{"compound": "N + Hf system (two neutral atoms in free space)", "system": "lowest electronic state found, spin-unrestricted", "method": "scalar-relativistic CCSD(T)", "remark": "less sure, as one determinant describes the pair poorly; unlike r2SCAN's", "number of unpaired electrons (nα − nβ) at r = 0.8 Å": 1}
{"compound": "HfN (hafnium(III) nitride)", "space_group": "No. 225", "system": "Ni(i)", "method": "optB86b-vdW on r²SCAN geometries", "remark": "not checked against measurements; it pushes an atom of N off its site", "Ni defect formation energy (reference: elemental bulk Ni) [eV]": 6.23}
{"compound": "SiI3OC(CH3)(CHC(CH3)(O)) adsorbed on Ru/Si-terminated CsCl-type RuSi(110)", "method": "r²SCAN+rVV10//rev-vdW-DF2", "remark": "the same calculation in rev-vdW-DF2 missed its lab check; a lower, chelated state may have been missed", "E_ads (negative if bound) [eV]": -1.76, "formation energy relative to CH4(g), H2O(g), SiH4(g), HI(g) and H2(g) [eV]": 1.73}
{"compound": "freestanding (110)-oriented tetragonal HfO2 (P42/nmc) thin film with a thickness of 6 cation layers", "system": "indexed on a 3.6 × 3.6 × 5.2 Å cell, with 1 × (O replaced by 2 F) on each face per 26 Å² cell", "method": "r²SCAN+rVV10", "remark": "not checked against measurements; it may have no barrier to the lower form; only metastable", "cation interlayer distance d_1,2, counted from the higher-vacuum-level face [Å]": 2.581, "cation interlayer distance d_2,3, counted from the higher-vacuum-level face [Å]": 2.523, "cation interlayer distance d_3,4, counted from the higher-vacuum-level face [Å]": 2.533, "cation interlayer distance d_4,5, counted from the higher-vacuum-level face [Å]": 2.513, "cation interlayer distance d_5,6, counted from the higher-vacuum-level face [Å]": 2.588}
{"compound": "Si dangling bond back-bonded to three O atoms near the SiO2/Si(110) interface", "system": "4.3 Å into the amorphous SiO2 from interface 2, total charge 0, reaction: Si• + H2 → Si-H + H", "method": "r²SCAN", "remark": "one path at one site in one model; the reactants have a lower arrangement; the products have a lower arrangement; only H's modes are counted; the same calculation in HSE06 missed its lab check", "forward-barrier shift from zero-point motion with hydrogen [eV]": -0.136, "zero-point correction to the forward migration or reaction barrier for ²H [eV]": -0.096, "zero-point energy correction to the reverse barrier for hydrogen [eV]": -0.065, "ΔZPE‡_rev (D) [eV]": -0.046, "reaction-energy shift from zero-point motion for ¹H [eV]": -0.071, "ZPE(final state) − ZPE(initial state), D isotope [eV]": -0.050}
{"compound": "amorphous SiO2 with 4.1 OH/nm²", "system": "band of the bend of OH bonded to Si (mixed with the Si-O stretch of OH bonded to Si; motion of the slab's own bonds; the higher in wavenumber of 2 such; one mode per cell) at the reacting site before the step O-H* + Si2Cl6 → O-Si(SiCl3)Cl2* + HCl (SiCl3 = trichlorosilyl), 1.5 nm² cell", "method": "PBEsol", "remark": "not checked against measurements; one small patch, and a learned potential made the glass; less sure, as it couples to atoms that were held; rough, from few k-points", "absolute IR intensity A per cell (E ∥ surface, both directions summed) [km/mol]": 280}
{"compound": "gaseous Zn(OiPr)", "system": "name: isopropoxozinc", "method": "ωB97M-V without VV10//ωB97X-D3(BJ)", "remark": "not checked against measurements", "rotationally averaged electronic polarisability in the static limit [Å^3]": 11.5}
{"compound": "amorphous phase of In-Ga-Zn-O with 10:1:1 cation stoichiometry", "system": "O atom (bonded to 2 In and 1 Ga; 1.62 Å from the defect) at interstitial H (charge +1; as a hydroxyl; nearest metals Zn at 2.4 Å, In at 2.6 Å, Ga at 2.6 Å, In at 2.7 Å and In at 2.8 Å)", "method": "r²SCAN", "remark": "such values missed their lab check; a learned potential made the glass", "oxygen-17 quadrupolar coupling C_Q [MHz]": 3.67, "electric field gradient asymmetry parameter": 0.54}
{"compound": "clean Si(100)-p(2×2) with buckled dimers", "system": "surface Si atom (bonded to 3 Si, and to Cl of the adsorbate; 0.3 Å below the adsorbate-free surface's top heavy atom; one of 4 alike) beside reacted SnCl4 (split into Cl2Sn (on Si) and 2 × Cl (on Si)), coverage 0.85 per nm²", "method": "r²SCAN+rVV10", "remark": "other products may be lower", "shortest Si-Si bond distance [Å]": 2.35, "length of the longest silicon–silicon bond [Å]": 2.41, "Si–Cl(ads) bond length [Å]": 2.09}
{"compound": "TiBr* dissociation to Ti* + Br* over the Si-terminated C54-TiSi2(111) slab", "method": "rev-vdW-DF2", "remark": "this method puts whole depositions too far uphill", "reaction energy at infinite separation of the adsorbed species [eV]": 1.04}
{"compound": "the gas-phase dissociation CoCl(OH)⁻ → Co(OH) + Cl⁻", "method": "ωB97M-V//ωB97X-D3(BJ)", "remark": "not checked against measurements; spin-contaminated", "ΔE_diss(0 K) [eV]": 2.73}
{"compound": "Al(C2H5)3Cl adsorbed on CoAl(110) exposing both Al and Co atoms", "method": "r²SCAN+rVV10//rev-vdW-DF2", "remark": "the same calculation in rev-vdW-DF2 missed its lab check; the slab's lower magnetic state isn't used", "formation energy taking Al(s), CH4(g), HCl(g) and H2(g) as the reference states [eV]": 1.51}
{"compound": "gaseous osmium tetroxide (OsO4)", "system": "O atom (bonded to Os; one of 4 alike), isolated molecule", "method": "r²SCAN on r²SCAN+rVV10 geometries", "net Bader charge of the oxygen atom in the ground state [e]": -0.63, "final-state partial charge on O from Bader analysis, including the charge of the core hole [e]": -0.38}
{"compound": "missing oxygen atom in an amorphous InGaZnO4 network quenched at 270 K/ps", "system": "mean over 4 sites with 1 In + 1 Ga + 2 Zn around the O site, Fermi level at the conduction band minimum, against ½O2", "method": "HSE06", "remark": "a learned potential made the glass; not checked against measurements", "formation energy of the defect in the +2 charge state [eV]": 3.59}
{"compound": "gaseous Mo(CO)4(PH3)", "system": "name: tetracarbonyl(phosphine)molybdenum", "method": "ωB97X-D3(BJ)", "center-to-ligand d_min(Mo–C) [Å]": 1.927, "maximum centre-to-ligand Mo–C distance [Å]": 2.047, "d(Mo–P) [Å]": 2.455, "smallest ∠(C–Mo–C) [deg]": 88, "∠(C–Mo–C)_max [deg]": 177, "minimum C-Mo-P angle [deg]": 90}
{"compound": "FSG (SiOF) with 7 at.% F (modeled as Si36F8O68)", "system": "reaction Si-F + HBr → Si-Br + HF of one molecule with one Si-F bond, at one 1.58 Å bond picked for a low product, with the attacked Si bonded to 1 F and 3 O, and the leaving F to 1 Si", "method": "PBE0-D3(BJ) on r²SCAN+rVV10 geometries", "remark": "not checked against measurements; the glass is a bond-switching model", "energy of the molecular precursor state relative to the gas-phase molecule plus the empty glass [eV]": -0.44}
{"compound": "amorphous phase of In-Ga-Zn-O with 5:1:6 cation stoichiometry", "system": "Zn atom (bonded to 4 O and 1 H; to 4 O without the defect; 1.77 Å from the defect) at interstitial H (charge -1; as H on metal; nearest metals Zn at 1.7 Å, Zn at 1.7 Å, Zn at 1.8 Å, In at 2.9 Å and Zn at 3.3 Å)", "method": "HSE06 on r²SCAN geometries", "remark": "such values missed their lab check; a learned potential made the glass; usually not the lowest form at this charge; includes a lasting rearrangement of the glass", "⁶⁷Zn quadrupole coupling constant (C_Q) [MHz]": 29.5}
{"compound": "wurtzite GaN with 33.3% In on the cation sublattice", "system": "(0001) film at 0% biaxial strain, one quasi-random Ga32In16N48 cell", "method": "r²SCAN+rVV10", "average Born dynamical charge of Ga transverse to the c axis [e]": 2.69, "average Born effective charge of Ga along the c axis [e]": 2.82, "average Born dynamical charge of In transverse to the c axis [e]": 2.78, "average Born effective charge of In along the c axis [e]": 2.96, "average Born dynamical charge of N transverse to the c axis [e]": -2.72, "average Born effective charge of N along the c axis [e]": -2.86}
{"compound": "amorphous Al2O3 with 7.2 OH/nm²", "system": "(dimethylamino)trimethylsilane adsorbed, 1.11 nm² cell", "method": "transition-state theory on r²SCAN+rVV10", "remark": "not checked against measurements; one patch of a glass that a learned potential made; the slab has a lower form", "kB T² d ln k_des/dT for molecular desorption at 250 °C [eV]": 1.03, "log10 of the pre-exponential factor for molecular desorption in s⁻¹ at 250 °C": 20.1, "log10[k_des,mol (s⁻¹)] at 150 °C": 7.9, "log10[k_des,mol (s⁻¹)] at 250 °C": 10.2, "log10[k_des,mol (s⁻¹)] at 350 °C": 11.8, "log10[k_des,mol (s⁻¹)] at 450 °C": 12.9}
{"compound": "bare W(110)", "system": "O atom (bonded to 3 W of the surface) of the adsorbed product of the step MoO2Cl2 → MoOCl2* + O*, coverage 0.88 per nm²", "method": "r²SCAN ΔSCF on r²SCAN+rVV10 geometries", "remark": "its lab check passed, but had no case like this; the product may have lower forms", "O 1s BE (vs. EF, one-point calibration to experiment) [eV]": 530.48}
{"compound": "bare W(110) vs. amorphous Si3N4 (4.3 nm⁻² NH2, 4.3 nm⁻² NH)", "system": "initial uptake of bis(cyclopentadienyl)dihydridomolybdenum after the inhibitor acetylacetone (enol) (100 Pa; a full layer wherever it stays), precursor at 10 Pa", "method": "transition-state theory on optB88-vdW//r²SCAN+rVV10 (no better than guessing on published processes)", "remark": "r2SCAN+rVV10 missed its lab check on sticking probabilities; first steps on ideal surfaces, not a film's selectivity; one patch of a glass that a learned potential made; the limits are for a further step that takes 1 s or no time; the slab has a lower form; this approach missed its lab check on selectivity; uptake on W(110) may be too high", "lower limit of log10 of the uptake-rate ratio W(110)/Si3N4 at 150 °C": 41.0, "lower limit of log10 of the uptake-rate ratio W(110)/Si3N4 at 250 °C": 33.2, "lower limit of log10 of the uptake-rate ratio W(110)/Si3N4 at 350 °C": 28.0, "upper bound of log_10(r_W(110)/r_Si3N4), r = uptake rate, at 150 °C": 43.1, "upper bound of log_10(r_W(110)/r_Si3N4), r = uptake rate, at 250 °C": 34.9, "upper bound of log_10(r_W(110)/r_Si3N4), r = uptake rate, at 350 °C": 29.4}
{"compound": "Si–N bond cleavage by F⁻ in the silicon nitride cluster model SiF3-NHSiH3 in aqueous solution", "system": "3 further explicit waters, etchant at 1 mol/L, associative path", "method": "ωB97M-V/SMD//B3LYP-D4", "remark": "this method missed its lab check; in ωB97M-V/SMD it lies below a neighboring minimum, so is no barrier from that side; the vibrations don't confirm a saddle", "free energy of the Si–F bond-forming transition state TS1 relative to the isolated reactants at 25 °C [kJ mol⁻¹]": 19.8}
{"compound": "Ni3Si", "space_group": "Pm-3m", "system": "N trapped at a vacancy of Si, N next to 1 Si and 4 Ni", "method": "RPBE on rescaled r²SCAN geometries", "remark": "not checked against measurements", "interstitial N–vacancy binding energy without zero-point correction (positive = attractive) [eV]": 1.04, "vacancy trap binding energy for the nitrogen interstitial (attraction positive, r2SCAN ZPVE included) [eV]": 1.07}
{"compound": "splitting of adsorbed OH into hydrogen and oxygen adatoms on the nickel-terminated (100) face of delta-phase Ni2Si (axes chosen so that b < a < c)", "method": "r²SCAN+rVV10//rev-vdW-DF2", "remark": "not checked against measurements", "reaction energy at infinite separation of the adsorbed species [eV]": 0.11}
{"compound": "aqueous reaction H2O + H6O9Si3 (SMILES O[Si]1(O)O[Si](O)(O)O[Si](O)(O)O1) → Si(OH)3(OSi(OH)2(OSi(OH)3))", "system": "undissociated molecules at 1 mol/L in pure water, no explicit solvent", "method": "ωB97M-V/C-PCM//B3LYP-D4", "remark": "checked against only a few measurements", "ΔrG(25 °C) [kJ mol⁻¹]": 18.5}
{"compound": "bare Ir(111)", "system": "N atom (bonded to 2 C and Zr; one of 2 alike) of intact adsorbed Zr(NMe2)4, coverage 0.98 per nm²", "method": "r²SCAN on r²SCAN+rVV10 geometries", "net Bader charge of the nitrogen atom in the ground state [e]": -1.28, "final-state partial charge on N from Bader analysis, including the charge of the core hole [e]": -1.19, "extra electrons in the adsorbate's Bader volumes with the core hole relative to the ground state (overestimate of charge transfer)": 0.61}
{"compound": "rutile TiO2", "system": "(101) film at +2% biaxial strain, space group P1, the ideal rutile cell's axes, single domain at 0 K and fixed strain", "method": "LDA", "remark": "the same calculation in r2SCAN+rVV10 missed its lab check; its symmetry isn't settled; r2SCAN+rVV10 missed a lab check of how strain shifts anatase's soft mode; undoped rutile TiO2 comes out much too soft", "P_ind normal to the film (E = 1 MV/cm, softer sense) [μC/cm²]": 28.38, "electrostatic energy density stored at 1 MV/cm in the dielectrically softer direction along the film normal [J/cm³]": 10.12}
{"compound": "the reaction SiBr2CH3* → CH3* + SiBr2* on Si-terminated tetragonal WSi2(112)", "method": "RPBE//rev-vdW-DF2", "remark": "only an estimate, as no saddle converged", "Ea from the adsorbed reactant [eV]": 1.31}
{"compound": "an isolated pair of neutral S and Ar atoms", "system": "lowest electronic state found, spin-unrestricted", "method": "scalar-relativistic r²SCAN", "⟨S**2⟩ at r = 1.6 Å": 0.00, "⟨S**2⟩ at r = 1.8 Å": 0.00, "⟨S**2⟩ at r = 2 Å": 0.00, "⟨S**2⟩ at r = 2.2 Å": 0.00, "⟨S**2⟩ at r = 2.4 Å": 2.01, "⟨S**2⟩ at r = 2.6 Å": 2.01}
{"compound": "NH adsorbed on RhAl(110) exposing both Al and Rh atoms", "method": "optB88-vdW//rev-vdW-DF2", "remark": "the same calculation in rev-vdW-DF2 missed its lab check", "formation energy relative to NH3(g) and H2(g) [eV]": -0.33}
{"compound": "clean Pt(111)", "system": "one impact of a neutral 4 eV Xe atom, incident at 45° from the normal, on a line that passes 1.63 Å from Pt at the top and 1.95 Å from Pt at the top, slab at 0 K, at the moment of the greatest force on the projectile", "method": "r²SCAN molecular dynamics", "remark": "one trajectory, not a mean", "force on the bombarding species [eV/Å]": 4.8, "separation between the projectile and its nearest Pt neighbour [Å]": 2.45, "vertical distance of the projectile below the host's top atom (negative above it) [Å]": -1.96, "projectile KE [eV]": 2.05}
{"compound": "amorphous TiB2 with one Ti atom replaced by Rh", "system": "mean over sites", "method": "PBEsol on r²SCAN geometries", "remark": "not checked against measurements; a learned potential made the glass; some hops differ from the host atom's; sites were chosen for an easy hop of the host's atom", "vacancy binding energy, Eb, with a neighbouring Ti vacancy (positive if attractive) [eV]": 0.02, "ΔQ relative to Ti self-diffusion (ΔEm − Eb, vacancy mechanism, Eb > 0 for attraction) [eV]": -0.41}